Computed values

- Cu2SiS3 (Cc), on the lattice of Cu2SiSe3: HSE mean nearest-neighbour (NN) spacing 2.208 Å, mean S-site bond distance (CN = 4) 2.437 Å
- W3As4 (I4/mmm), on the lattice of W3Si4: r²SCAN mean nearest-neighbour (NN) spacing 2.519 Å, average distance from the As site to the atoms in its nearest-neighbour shell 2.730 Å
- As4Te3S3 (Cm), +2.4% biaxial strain in the (001) plane, other dimensions held: HSE06+D3 mean nearest-neighbour (NN) spacing 2.448 Å, shortest Te nearest-neighbour distance 2.668 Å, largest Te–ligand distance in the first coordination shell 3.083 Å
- Co3PtCu4 (P2/m), +1.6% biaxial strain in the (001) plane, other dimensions held: r²SCAN mean nearest-neighbour (NN) spacing 2.511 Å, shortest Pt nearest-neighbour distance 2.598 Å, largest Pt–ligand distance in the first coordination shell 2.684 Å
- CsKTi2O12I2 (C2), +2.4% biaxial strain in the (001) plane, other dimensions held: HSE mean nearest-neighbour (NN) spacing 2.013 Å, shortest K nearest-neighbour distance 2.987 Å, largest K–ligand distance in the first coordination shell 3.082 Å
- WMo2Pt2 (I4mm), on the lattice of WMo2Co2: r²SCAN mean nearest-neighbour (NN) spacing 2.598 Å, mean Pt-site bond distance (CN = 14) 2.786 Å
- CrV2WN4 (P-6m2), +3% uniaxial strain along [0001], other dimensions held: r²SCAN mean nearest-neighbour (NN) spacing 2.100 Å, shortest V nearest-neighbour distance 2.071 Å, largest V–ligand distance in the first coordination shell 2.139 Å
- W2MoGe2Si4 (Fmm2), +1.5% shear strain between [001] and [100]: GGA-PBEsol mean nearest-neighbour (NN) spacing 2.603 Å, shortest Si nearest-neighbour distance 2.583 Å, largest Si–ligand distance in the first coordination shell 2.688 Å
- U3O8 (P-31m), +5.4% shear strain between [1-100] and [11-20]: GGA-PBEsol mean nearest-neighbour (NN) spacing 2.113 Å, shortest O nearest-neighbour distance 2.065 Å, largest O–ligand distance in the first coordination shell 2.677 Å
- VTiSi4 (F222), +3% biaxial strain in the (001) plane, other dimensions held: r²SCAN mean nearest-neighbour (NN) spacing 2.508 Å, shortest V nearest-neighbour distance 2.536 Å, largest V–ligand distance in the first coordination shell 2.817 Å
- YbHg2P2 (P-3m1): GGA-PBEsol (remark: doubtful) mean nearest-neighbour (NN) spacing 2.655 Å, lattice constant c 6.739 Å
- MnTiSb2 (P-3m1), spins up-up-down: GGA-PBEsol mean nearest-neighbour (NN) spacing 2.689 Å